First-principles data

- Ca6Pt5 [Immm]: r2SCAN nearest-neighbour bond length d(Ca–Pt) 2.99 Å
- SrLaCoMnO6 [Cm]: r2SCAN+U magnetic moment 0.00 μB/atom
- La2Cu2Zn [C2/c]: r2SCAN formation energy per atom -0.20 eV atom⁻¹
- TbYO2Te [P21/m]: r2SCAN average atomic basin volume of terbium from Bader analysis 15.5 Å3, average atomic basin volume of yttrium from Bader analysis 14.1 Å3, average atomic basin volume of oxygen from Bader analysis 14.1 Å3, average atomic basin volume of tellurium from Bader analysis 44.5 Å3
- Ra5SrS6 [C2/m]: r2SCAN+rVV10 average net Bader charge per Ra atom 1.49 e, average net Bader charge per Sr atom 1.55 e, average net Bader charge per S atom -1.50 e
- GdAuAl4Ge2 [R-3m]: r2SCAN imaginary part of the dielectric constant due to interband transitions at 3 eV 18, imaginary part of the dielectric constant due to interband transitions at 5 eV 11
- SrSiN2 [C2/c]: r2SCAN per-atom electron population of the occupied Si(3p) states 1.1, occupied Si 3p band centre relative to the VBM -3.93 eV, per-atom electron population of the occupied N(2p) states 4.6, occupied N 2p band centre relative to the VBM -2.15 eV
- ordered LaGa1.5Al0.5 [Fmmm]: r2SCAN N(EF) 0.48 per eV per atom
- Pd4Pt3Zn2 [C2/m]: r2SCAN nearest-neighbour bond length d(Pd–Zn) 2.66 Å, nearest-neighbour bond length d(Pt–Zn) 2.68 Å, shortest Pt–Pt distance 2.70 Å
- TaV2W2 [R-3m]: r2SCAN shortest W–W distance 2.64 Å, nearest-neighbour bond length d(V–W) 2.66 Å, nearest-neighbour bond length d(Ta–W) 2.72 Å
- Cr2Ni5Rh [Immm]: r2SCAN principal component of the electric field gradient at the rhodium site 5.80 ×10²¹ V/m², Rh-site field-gradient asymmetry parameter 0.06
- ScTaRu2 [P4/mmm]: r2SCAN bulk modulus B 218 GPa
- C2H7BaO8P [P21/c]: HSE06 calculated minimum direct band gap 6.90 eV, calculated fundamental gap including spin–orbit effects 6.81 eV
- CaBr2·2H2O [C2/m]: r2SCAN+rVV10 average net Bader charge per Ca atom 1.61 e, average net Bader charge per O atom -1.26 e, average net Bader charge per H atom 0.61 e, average net Bader charge per Br atom -0.76 e
- GeSi64 [P-43m]: r2SCAN formation energy per atom 0.07 eV atom⁻¹
- BaMn8O16 [P2/c]: r2SCAN+U conduction-band effective mass 4.90 m_e
- Ho2CF2 [P-3m1]: r2SCAN modulus of elasticity in shear 80.5 GPa, elastic modulus (E) 201 GPa, Poisson's coefficient ν 0.25, ρ 8.83 g cm⁻³, bulk modulus B 132 GPa, universal anisotropic index 0.22
- La5RhAg4 [P4/mmm]: r2SCAN nearest-neighbour bond length d(La–Rh) 3.12 Å, nearest-neighbour bond length d(La–Ag) 3.27 Å
- Pd2Zn3Si [Fd-3m]: r2SCAN bulk modulus B 138 GPa
- Ca3EuCl4F4 [P4mm]: HSE06 calculated VBM–CBM gap 3.23 eV
- Zn5SeS4 [P3m1]: r2SCAN Pugh ratio (K/G) 2.22, P-wave velocity VP 5.23 km s⁻¹, S-wave velocity VS 2.78 km s⁻¹, average sound velocity 3.10 km s⁻¹, Debye temperature (ΘD) 339 K, κL,min 0.81 W/(m K)
- NiRu2Ir6 [C2/m]: r2SCAN real part ε1 of the complex permittivity for 633 nm light -27, imaginary part of the dielectric function at 633 nm 40
- ZrP2S6 [R3]: r2SCAN+rVV10 conduction-band effective mass 1.60 m_e
- SrCaZn [P4/mmm]: r2SCAN formation energy per atom -0.14 eV atom⁻¹
- SrCoAl6 [P4/mmm]: r2SCAN Sr 4d contribution to N(EF) in states per eV per Sr atom 0.34, Co 3d contribution to N(EF) in states per eV per Co atom 0.78, Al 3p contribution to N(EF) in states per eV per Al atom 0.29
- MoNi6Al [P4/mmm]: r2SCAN reflectivity (450 nm) 65 %, reflectivity (550 nm) 67 %, reflectivity (633 nm) 68 %, reflectivity (650 nm) 69 %
- C20H8O6 [I41md]: r2SCAN+rVV10 average net Bader charge per C atom 0.29 e, average net Bader charge per H atom 0.12 e, average net Bader charge per O atom -1.13 e
- Ba6PtAu2Zn [R3]: r2SCAN (remark: metallic, and in good metals electrons carry most of the heat) Pugh ratio (K/G) 2.33, P-wave velocity VP 2.32 km s⁻¹, S-wave velocity VS 1.22 km s⁻¹, average sound velocity 1.36 km s⁻¹, Debye temperature (ΘD) 115 K, κL,min 0.21 W/(m K)
- Fe3Ir4Al8 [Pm-3m]: r2SCAN absolute local spin moment on Fe including SOC 0.86 μ_B
- Sr3Ga4Sn4 [Immm]: r2SCAN volume-normalized absorption cross section of a small nanosphere in water (400–700 nm) 14 μm²/μm³, volume-normalized absorption cross section of a small nanosphere in water (700–1350 nm) 7.0 μm²/μm³
- Pd2AuIn2 [P4/mbm]: r2SCAN free-carrier plasma frequency 5.81 eV, rms Fermi velocity ⟨v_F²⟩^(1/2) 8.32 ×10⁵ m/s, ρ·λ 13.0 ×10⁻¹⁶ Ω m², minimum plasma frequency 5.67 eV, maximum plasma frequency 6.08 eV, ρ0λ along the best axis 10.8 ×10⁻¹⁶ Ω m²
- Na2UHfN4 [P2/m]: r2SCAN per-atom electron population of the occupied U(6d) states 2.0, occupied U 6d band centre relative to the VBM -3.29 eV, per-atom electron population of the occupied U(5f) states 2.6, occupied U 5f band centre relative to the VBM -1.73 eV, per-atom electron population of the occupied Hf(5d) states 2.0, occupied Hf 5d band centre relative to the VBM -2.90 eV